Computed values

With r²SCAN, we obtain for C18H16S2 [P21/c] a calculated band-gap energy of 2.86 eV.

With PBEsol, we obtain for Ba5As2OSe [P4/mmm] (on the lattice of Ba5Sb2OSe) a C33 of 52.33 GPa, a C44 of 18.45 GPa, a Poisson's ratio νH in the Hill approximation of 0.226, an aggregate compressional wave velocity VP of 3.405 km s⁻¹, a polycrystalline transverse sound velocity of 2.026 km s⁻¹ and a θD from elastic constants of 202.6 K.

Calculations on titanium disulfide [P63/mmc] with r²SCAN+D3(BJ) yield a theoretical density of 3.222 g cm⁻³, a mean nearest-neighbour distance of 2.435 angstrom, a lattice parameter along the a axis of 3.331 angstrom, a cell length c of 12.01 angstrom and a shortest distance between titanium and a neighbouring atom of 2.435 angstrom. As measured, TiS2 (P-3m1) has a density of 3.22 g/cm³ (approximate).

With HSE06, we obtain for Fe10CoPt [P-1] a calculated band-gap energy of 0.00 eV.

Calculations on SbAlI6 [C2/m] with DD-r²SCANH yield a calculated band-gap energy of 3.62 eV.

Calculations on MgAg2ZrSe4 [I-4] (+1.2% biaxial strain in the (001) plane) with PBEsol yield a mh* (harmonic average over directions) of 0.985 m_0, an E_strained − E_unstrained of 0.719 meV/atom and an average in-plane stress (tensile positive) of 0.361 GPa.

With HSE06, we obtain for CsFeO6I [P312] (at 5 GPa) a reflectance at 589 nm of 10.88 %, a 589 nm refractive index of 1.984, a 589 nm extinction coefficient of 0.000, a 193 nm refractive index of 2.010 and a 193 nm extinction coefficient of 0.549.

With PET-MAD-S 1.6 (machine-learned potential), we obtain for PaRu2In [Fm-3m] (-1.6% biaxial strain in the (001) plane) an average volume per atom of 18.0 Å^3/atom.